| Crystal | Symmetry | System | Theory | Remark | Defect formation energy [eV] |
|---|---|---|---|---|---|
| Pt5AgZn6 | Cmmm, No. 65 | neutral Pt vacancy defect (site 2 of 3), 36 atoms per supercell, pure elements as reference | hybrid DFT (HSE06) | doubtful: it includes the strain energy of another functional's geometry | 1.7 |
| SrCuTeO6 | P312, No. 149 | neutral interstitial Li atom, 27 atoms per supercell, pure elements as reference | hybrid DFT (HSE06) | doubtful: it includes the strain energy of another functional's geometry | -4.9 |
| PtAu | P4/nmm, No. 129 | neutral Au vacancy defect, supercell of 36 atoms, under gold-rich conditions | r2SCAN+D3(BJ)-ATM | - | 0.8 |
| NbVRu2 | P4/mmm, No. 123 | neutral Nb vacancy defect, 32 atoms per supercell, pure elements as reference | PET-OMat-S (machine-learned potential) | - | 2.5 |
| Na2B2Se7 | P-1, No. 2 | neutral interstitial O atom, 44 atoms per supercell, pure elements as reference | DFT (r2SCAN) | - | -1.3 |
| SrAl2As2 | P63/mmc | neutral Sr interstitial, 40-atom cell, from the pure elements | DFT (r2SCAN) | doubtful: it includes the strain energy of another functional's geometry | 0.8 |
| MgSc6HfN8 | C2/m, No. 12 | neutral Sc vacancy defect (site 1 of 3), 48 atoms per supercell, pure elements as reference | DFT (r2SCAN) | - | 9.9 |
| HfZrSnN | P-6m2, No. 187 | neutral Sn antisite on the Zr site, 32 atoms per supercell, pure elements as reference | DFT-PBEsol | doubtful | 4.1 |
| Rh3Sn7 | Im-3m, No. 229 | neutral Rh antisite on the Sn site (7-fold site), supercell of 40 atoms, under rhodium-rich conditions | DFT (LDA) | doubtful: it includes the strain energy of another functional's geometry | -0.2 |
| ordered In0.75Ga0.25N | Cm, No. 8 | neutral native Ga interstitial, 32 atoms per supercell, pure elements as reference | r2SCAN+D3(BJ)-ATM | - | 4.7 |
| Y2HfP3 | P-3m1, No. 164 | neutral Y vacancy defect, 24 atoms per supercell, pure elements as reference | OFR2 | doubtful: it includes the strain energy of another functional's geometry | 5.3 |
| Cs2TeCl4I2 | I4/mmm, No. 139 | neutral Te vacancy defect, 36 atoms per supercell, pure elements as reference | hybrid DFT (HSE06) | - | 4.8 |
| Ag14InSn | P4/mmm, No. 123 | neutral Ag vacancy defect (site 1 of 5), 32 atoms per supercell, pure elements as reference | DFT-PBEsol | - | 1.0 |
| AgHg2InS4 | I-42m, No. 121 | neutral interstitial O atom, 32 atoms per supercell, pure elements as reference | DFT-PBEsol | - | -0.3 |
| NbAgIn2 | P4/mmm, No. 123 | neutral native Nb interstitial, 32 atoms per supercell, pure elements as reference | DFT (r2SCAN) | - | 4.5 |
| InGa3Al3Sb7 | P1, No. 1 | neutral Al vacancy defect (site 3 of 3), 28 atoms per supercell, pure elements as reference | DFT (r2SCAN) | doubtful | 2.7 |
| Nb15In | Pm-3m | neutral O interstitial, 32-atom cell, In-rich | DFT-PBEsol | - | -3.5 |
| HfMoN2 | P-6m2, No. 187 | neutral native Mo interstitial, 32 atoms per supercell, pure elements as reference | MACE-MPA-0 (machine-learned potential) | - | 1.8 |
| BaPtP2 | P2/m, No. 10 | neutral Pt antisite on the P site, 32 atoms per supercell, pure elements as reference | PET-MAD-S 1.6 (machine-learned potential) | - | 0.6 |
| Zr4Au3In | P4/mmm, No. 123 | neutral Au vacancy defect (site 2 of 3), 32 atoms per supercell, pure elements as reference | hybrid DFT (HSE06) | doubtful: it includes the strain energy of another functional's geometry | 2.7 |
| Ba3Zr2O6 | I4/mmm, No. 139 | neutral native O interstitial, 33 atoms per supercell, pure elements as reference | DFT-PBEsol | doubtful: two programs disagree under PBEsol | -3.9 |
| NbW3Mo2C3 | P3m1, No. 156 | neutral native C interstitial, 36 atoms per supercell, pure elements as reference | DFT (r2SCAN) | - | 0.8 |
| BaLaAgS3 | P21/m, No. 11 | neutral S vacancy defect (6-fold site), 24 atoms per supercell, pure elements as reference | hybrid DFT (HSE06) | doubtful: it includes the strain energy of another functional's geometry | 3.6 |
| UFe3B2 | P6/mmm | neutral Fe vacancy, 36-atom cell, from the pure elements | DFT (LDA) | doubtful: it includes the strain energy of another functional's geometry | 2.5 |